Simulation summary

When K4HgP2 (space group R-3m) is calculated with PBEsol, the calculated smallest direct gap is 1.087 eV.
We ran HSE06 on the (010) surface of Ga2AlAsTe3 (space group Cm) (4.1 Å film) and found that its calculated smallest direct gap is 2.655 eV.
We ran HSE06 on a (010)-oriented surface of CdSe<sub>4</sub>TeZn<sub>4</sub> (space group Imm2) (film thickness 8.2 Å) and found that its calculated smallest direct gap is 1.934 eV.
When CuGaSe<sub>3</sub>Zn (space group Cm) is calculated with MS1, the calculated smallest direct gap is 0.263 eV.